Calculations on an O adlayer on a monolayer Ti film on Ir(111) under an imposed strain of +8% with PET-MAD (a learned potential) yield an oxygen adsorption energy (θ = 1/4 ML) of -7.23 eV, a differential O adsorption energy from 1/4 to 1/2 ML of -7.02 eV, a differential E<sub>ad</sub> of O (θ from 1/2 to 1 ML) of -6.44 eV and a frequency of the oxygen vibration normal to the surface at 1/4 ML coverage of 478 1/cm.

Calculations on In for Si in plane 4 (site 1, with 4 Si as neighbours) at a contact of amorphous Ti0.33Si0.67 on Si, sample 2 with HSE06 with spin–orbit coupling yield a segregation energy with respect to a bulk site of -0.237 eV and an electron Schottky barrier shift Δφ<sub>Bn</sub> of 0.454 eV.

Calculations on one carbon atom migrating via the Si⁰–Si⁺¹–O pathway (entry 75, with a 2.45 Å Si–Si bond and a 151° Si–O–Si angle) at the model A interface between (111) silicon and SiO<sub>2</sub> at a strain of +6.0% with PET-MAD (a learned potential) yield a net energy change on hopping of 1.68 eV and a migration energy barrier of 2.35 eV.

With r2SCAN (our DFT code, on a learned potential's structure), we obtain for a Σ13(510) grain boundary in W with B at interstitial site 1 and P at the roomy substitutional site a specific grain boundary resistance of 1.120 fΩ m².

With r2SCAN meta-GGA, we obtain for a (31-40) grain boundary in Ru with C at interstitial site 2 and vacancies at both the expanded site and the compressed site an average segregation energy per defect of -1.35 eV, a grain boundary energy (GBE) of 2.54 J/m^2, an excess volume of 0.747 Å and a specific grain boundary resistance of 0.9985 fΩ m².

Calculations on an O adlayer on a monolayer Ti film on Mo(110) under an imposed strain of -1.8% with r2SCAN (our DFT code, free layers: 2, k points: 12, layers: 4, vacuum ang: 18) yield an oxygen adsorption energy (θ = 1/4 ML) of -5.95 eV, a differential O adsorption energy from 1/4 to 1/2 ML of -5.35 eV, a differential E<sub>ad</sub> of O (θ from 1/2 to 1 ML) of -4.54 eV, an adsorbate-induced work function change at 1/4 ML of -0.14 eV and a frequency of the oxygen vibration normal to the surface at 1/4 ML coverage of 509 1/cm.

With PET-MAD (a learned potential), we obtain for oxygen on two atomic layers of tungsten supported on the (111) face of platinum (strain +0.6%) an oxygen adsorption energy (θ = 1/4 ML) of -5.19 eV, a differential O adsorption energy from 1/4 to 1/2 ML of -5.38 eV, a differential E<sub>ad</sub> of O (θ from 1/2 to 1 ML) of -4.95 eV and a frequency of the oxygen vibration normal to the surface at 1/4 ML coverage of 523 1/cm.

Calculations on oxygen on a monolayer of V on Mo(110) with r2SCAN (our DFT code) yield an oxygen adsorption energy (θ = 1/4 ML) of -5.65 eV, a differential O adsorption energy from 1/4 to 1/2 ML of -5.05 eV, a differential E<sub>ad</sub> of O (θ from 1/2 to 1 ML) of -4.24 eV, an adsorbate-induced work function change at 1/4 ML of -0.12 eV and a frequency of the oxygen vibration normal to the surface at 1/4 ML coverage of 501 1/cm.

With BEEF-vdW (Quantum ESPRESSO), we obtain for O2 on Rh(111), bare an O<sub>2</sub> dissociation energy barrier ΔE‡ of 0.00 eV, an O<sub>2</sub> dissociative adsorption energy E<sub>ads</sub> of -3.32 eV and a work function of the surface before the arrival of O<sub>2</sub> of 5.26 eV.

Calculations on the insertion of SiCl<sub>2</sub> into the H<sub>3</sub>Ge–SH bond with OrbMol (a learned potential, on PBE0 structures) yield a binding energy (BE) of the intermediate complex of 41.46 kJ/mol, a ΔE‡_ins of 35.91 kJ/mol and an energy of reaction of -161.04 kJ/mol.

Calculations on O<sub>2</sub> on Co(0001) with 3/8 ML of preadsorbed O away from the pair with r2SCAN (our DFT code) yield an O<sub>2</sub> dissociation energy barrier ΔE‡ of 0.00 eV, an O<sub>2</sub> dissociative adsorption energy E<sub>ads</sub> of -2.92 eV and a work function of the surface before the arrival of O<sub>2</sub> of 6.13 eV.

With a tunnelling model on HSE06 with spin–orbit coupling, we obtain for B for Si in plane 1 (site 3, with 3 Co and 2 Si as neighbours) at a contact of amorphous Co0.50Si0.50 on Si, sample 4 a log10 of the specific contact resistivity in Ω·cm² of -9.07.

With PET-MAD (a learned potential), we obtain for O hopping along Si⁰-Si²⁺-CH2(for O) at a Si(111)/SiO2 interface, model C (entry 45: Si-Si 2.42 Å, Si-O-Si 139°) a net energy change on hopping of 1.99 eV and a migration energy barrier of 4.61 eV.

Calculations on O/W(110) (10 L O<sub>2</sub> at 250 K) with the mean of r2SCAN and BEEF-vdW yield an adsorption energy of the last O atoms added of -3.76 eV and an average adsorption energy per O atom of -3.92 eV.

With CCSD(T) (PySCF, jul-cc-pV(D+d)Z), we obtain for the insertion of InI into the H<sub>3</sub>Si–SiH<sub>3</sub> bond a ΔE‡_ins of 209.48 kJ/mol, an energy of reaction of 26.91 kJ/mol and a triplet energy of the inserting species relative to its singlet of 281.99 kJ/mol.

With PET-MAD (a learned potential), we obtain for a Σ11(113) GB in Cu with substitutional S at the compressed site an average segregation energy per defect of 0.145 eV and an excess volume of 1.61 Å.

With r2SCAN (VASP, relaxed), we obtain for a-Ti<sub>0.50</sub>Si<sub>0.50</sub>/Si (contact sample 1, dopant: P_Si, plane 3, site 2, NN: 4 Si) a segregation energy with respect to a bulk site of -0.412 eV, an electron Schottky barrier shift Δφ<sub>Bn</sub> of -0.278 eV and a volume expansion caused by the dopant of -0.314 Å3.

Calculations on the Ru Σ7(0001) twist grain boundary with S at interstitial site 2 with LDA (SIESTA, on a learned potential's structure, single-ζ) yield a specific grain boundary resistance of 0.6518 fΩ m².

With HSE06 with spin–orbit coupling, we obtain for the Sn-on-Si substitution with 7 Ti and 3 Si neighbours in the film of the a-Ti<sub>0.50</sub>Si<sub>0.50</sub>-on-Si contact (site 4, sample 3) a segregation energy with respect to a bulk site of 1.15 eV and an electron Schottky barrier shift Δφ<sub>Bn</sub> of 0.0194 eV.

With LDA (SIESTA, unrelaxed, basis: double-ζ polarised), we obtain for the silicon-decorated Σ5(210) grain boundary of copper (solute in interstice 1, 2-fold supercell) a specific grain boundary resistance of 0.3132 fΩ m².

With PET-MAD (a learned potential), we obtain for the migration of germanium along the 152° Si(IV)-O-Si(IV) bridge (no. 42) in model G of amorphous SiO<sub>2</sub> a net energy change on hopping of 0.141 eV and a migration energy barrier of 1.38 eV.

Calculations on the Si diffusion step in model A of non-crystalline SiO<sub>2</sub> (O-Si⁴⁺-O route around site 80, Si-O-Si bridges at 138° and 171°) with HSE06 hybrid DFT yield a formation energy with the atom's chemical potential taken in crystalline Si of 3.78 eV, a net energy change on hopping of 0.281 eV and a migration energy barrier of 0.596 eV.

Calculations on selenium replacing silicon at site 1 (surrounded by 1 Ge and 3 Si) in atomic layer 4 of sample 4 of an amorphous Ti<sub>0.33</sub>(Si,Ge)0.67 contact on Si<sub>0.5</sub>Ge<sub>0.5</sub> with r2SCAN (VASP, relaxed) yield a segregation energy with respect to a bulk site of -0.258 eV, an electron Schottky barrier shift Δφ<sub>Bn</sub> of -0.440 eV and a volume expansion caused by the dopant of 9.28 Å3.

Calculations on a Σ3(111) grain boundary in Mo with S in hole 1 and S for its tight atom with r2SCAN (our DFT code, relaxing) yield an average segregation energy per defect of -1.56 eV, an excess volume of 1.49 Å and a specific grain boundary resistance of 2.303 fΩ m².